DFT results

When decohesion between adjacent (100) planes in TiO<sub>2</sub> in P4<sub>2</sub>/mnm, #136 (structure type: rutile, bulk interlayer distance at the cut: 0.50 Å, termination: O on each side) is calculated with DFT-r2SCAN (remark: on a k-mesh that may miss the band edges), the calculated band gap (at a rigid opening of 0.15 Å) is 2.23 eV, the calculated band gap (at a rigid opening of 0.3 Å) is 2.25 eV, the calculated band gap (at a rigid opening of 0.45 Å) is 2.27 eV, the calculated band gap (at a rigid opening of 0.51 Å) is 2.28 eV, the calculated band gap (at a rigid opening of 0.6 Å) is 2.29 eV and the calculated band gap (at a rigid opening of 0.8 Å) is 2.31 eV.
When the gas-phase dissociative ionization e⁻ + CHF2OCH3 → CH3OCF2⁺ + H + 2 e⁻ (parent molecule: difluoromethyl methyl ether) is calculated with r2SCAN-D4//ωB97X-D3(BJ), the thermochemical threshold energy at 0 K is 11.44 eV.
When the reaction Al(hfac)(CH3)2* → Al(CH3)2* + hfac* on Rh(111) (hfac: hexafluoroacetylacetonate) is calculated with optB88-vdW//rev-vdW-DF2 (remark: the same calculation in rev-vdW-DF2 missed its lab check; a bond is so stretched that an adsorbate may be little more than its pieces; DFT didn't follow the whole path), the activation barrier from the adsorbed reactant is 1.04 eV.
We ran rev-vdW-DF2//r2SCAN+rVV10 on the reaction O-MoO2Cl* + H2O → O-MoO2(OH)* + HCl (co-reactant's ligand exchange; following O-H* + MoO2Cl2 → O-MoO2Cl* + HCl; the grafted Mo is bonded to one O and one OH of the surface) on amorphous InGaZnO<sub>4</sub> with 6.9 OH/nm² (surface supercell of 1.16 nm²) (remark: not checked against measurements; one patch of a glass that a learned potential made) and found that its adsorption energy before reaction (negative if bound) is -0.98 eV, its reaction energy (from the separated reactants to the separated products) is 0.31 eV and its reaction energy (from the separated reactants to the separated products, at the best site found) is 0.12 eV.
We ran scalar-relativistic r2SCAN on an isolated pair of neutral Mg and Nb atoms (lowest electronic state found, relative to the separate atoms) (remark: not checked against measurements) and found that its interaction energy (0.2 Å apart) is 9233.8 eV, its interaction energy (0.25 Å apart) is 5704.4 eV, its interaction energy (0.3 Å apart) is 3714.3 eV, its interaction energy (0.35 Å apart) is 2546.2 eV, its interaction energy (0.4 Å apart) is 1825.1 eV and its interaction energy (0.45 Å apart) is 1346.7 eV.
When the hafnium silicate model compound Si(OH)<sub>3</sub>-OHf(OH)<sub>3</sub> undergoing Si–O cleavage by H<sub>3</sub>PO<sub>4</sub> in aqueous medium (explicit solvation by 3 further H2O, 1 mol dm⁻³ etchant, by an associative mechanism) is calculated with ωB97M-V/SMD//B3LYP-D4 (remark: this method missed its lab check; the metal has fewer neighbors than in many solids, so may react far more easily than its film; the metal may hold too few waters; forms with a further bridge, which can be much lower, were left out), the gas-phase electronic part of the Gibbs energy barrier at 25 °C is 19.4 kJ/mol, the continuum solvation part of the Gibbs energy barrier at 25 °C is 48.1 kJ/mol, the zero-point part of the Gibbs energy barrier at 25 °C is -9.0 kJ/mol, the thermal enthalpy part of the Gibbs energy barrier at 25 °C is -4.4 kJ/mol and the entropic (-TΔS) part of the Gibbs energy barrier at 25 °C is 9.7 kJ/mol.
When C<sub>i</sub> in β-Si<sub>3</sub>N<sub>4</sub> (minimum-energy configuration at every charge state) is calculated with DFT-HSE06 (remark: the supercell may bias an open shell's anisotropy; not checked against measurements), the change in formation energy at a hydrostatic volume change of -1.5% (charge 0) is 122 meV, the change in formation energy at a hydrostatic volume change of +1.5% (charge 0) is -121 meV, the change in formation energy at -2% biaxial strain in the (001) plane (charge 0) is 256 meV, the change in formation energy at +2% biaxial strain in the (001) plane (charge 0) is -245 meV, the change in formation energy at -1% strain under uniaxial stress along [100] in the most favourable orientation (charge 0) is -18 meV and the change in formation energy at +1% strain under uniaxial stress along [100] in the most favourable orientation (charge 0) is -86 meV.
When the reaction B2H6 → B2H5* + H* (opening one of the surface's Si-Si bonds) on Si(110), with one H on each top Si atom (1.25 nm² cell, gas at 10 Pa) is calculated with transition-state theory on r2SCAN+rVV10 (remark: this method missed its lab check on sticking probabilities; with estimated vibrations), the log10 of the prefactor of the reaction from the adsorbed state in s⁻¹ (250 °C) is 11.6 and the log10 of the rate constant of the reaction from the adsorbed state in s⁻¹ (250 °C) is -14.5.
When polar orthorhombic (Pca21) Hf<sub>0.5</sub>Zr<sub>0.5</sub>O<sub>2</sub> with Ba on 3.12% of the cation sites and compensating vacancies on 1.56% of the O sites ((001) thin film under -2% epitaxial strain, equal biaxial, one Zr<sub>16</sub>Hf<sub>15</sub>BaO<sub>63</sub> SQS supercell, single-domain, Cartesian 1 along the longest lattice vector of the polar cell, 3 along +P with fluorite as the zero of polarization) is calculated with r2SCAN+rVV10 (remark: not checked against measurements; functionals disagree widely), the piezoelectric constant e33 is -0.98 C/m².
When a short-circuited W(110)/Hf<sub>0.5</sub>Zr<sub>0.5</sub>O<sub>2</sub>(001)/W(110) capacitor with a polar Pca2_1 film (8 cation planes thick, ordered alloy, bcc W strained to fit the film, abrupt single-domain model, polarization counted from cubic fluorite, with 1/2 F added for each outermost cation at its top interface, polarized away from the top interface, planes counted from the interface that the polarization points away from) is calculated with r2SCAN+rVV10 (remark: not checked against measurements), the out-of-plane polar cation-anion offset in cation plane 2 is 0.30 Å, the out-of-plane polar cation-anion offset in cation plane 3 is 0.31 Å, the out-of-plane polar cation-anion offset in cation plane 4 is 0.32 Å, the out-of-plane polar cation-anion offset in cation plane 5 is 0.32 Å, the out-of-plane polar cation-anion offset in cation plane 6 is 0.32 Å and the out-of-plane polar cation-anion offset in cation plane 7 is 0.32 Å.
When the reaction AlCpCl2* → AlCpCl* + Cl* on Al-terminated θ-CuAl2(001) is calculated with harmonic transition-state theory on optB88-vdW//rev-vdW-DF2 (remark: the same calculation in rev-vdW-DF2 missed its lab check on barriers; the saddle has no imaginary mode on a rigid slab), the log10 of the forward rate constant in s⁻¹ (200 °C) is 6.1, the log10 of the forward rate constant in s⁻¹ (300 °C) is 6.8, the log10 of the forward rate constant in s⁻¹ (400 °C) is 7.3, the log10 of the backward rate constant in s⁻¹ (300 °C, per site at unit coverages) is 7.7 and the log10 of the reaction probability per collision from the gas (300 °C) is 0.0.
We ran r2SCAN+rVV10 on rev-vdW-DF2 geometries on an ordered monolayer of the carboxylic acid C13H26O2 (R-COOH → RCOO* + H*, R = dodecyl, H* on a surface anion) on bare α-Al2O3(0001) (3.41 molecules per nm², 2 per cell) (remark: this kind of calculation missed its lab check; such changes were mostly too negative) and found that its change in work function on coating (the step in the vacuum level, with no band bending) is -0.79 eV.